- SbP (space group C2/m): r2SCAN+rVV10 formation energy 0.07 eV/atom
- CsRb2UF8 (space group I-4m2): r2SCAN+U formation energy -3.45 eV/atom
- Ba4MnSb4 (space group P42/nmc): r2SCAN+rVV10 formation energy -1.04 eV/atom
- Ti3MoGa (space group Cmcm): r²SCAN formation energy -0.30 eV/atom
- Y5Ru (space group P4/mmm): r²SCAN formation energy -0.10 eV/atom
- Sr3NI3 (space group C2/m): r2SCAN+rVV10 formation energy -1.60 eV/atom
- Sc5Al2Bi2 (space group Cmce): r²SCAN formation energy -0.62 eV/atom
- V2IrPt5 (space group Amm2): r²SCAN formation energy -0.47 eV/atom
- ordered TlMg0.5Cd0.5Br3 (space group R-3): r2SCAN+rVV10 formation energy -1.18 eV/atom
- Cu2MnTi3S8 (space group R-3m): r²SCAN formation energy -1.23 eV/atom
- KMn2VCl8 (space group C2/m): r2SCAN+U+rVV10 formation energy -1.62 eV/atom
- C4H11N9O8 (space group P-1): r2SCAN+rVV10 formation energy -0.42 eV/atom
- VMoIr6 (space group P-6m2): r²SCAN formation energy -0.46 eV/atom
- Cs3Rb2PuO6 (space group C2/m): r²SCAN formation energy -2.05 eV/atom
- C14H16N6O4 (space group P21): r2SCAN+rVV10 formation energy -0.09 eV/atom
- Sr2CoUO6 (space group P21/c): r2SCAN+U formation energy -2.95 eV/atom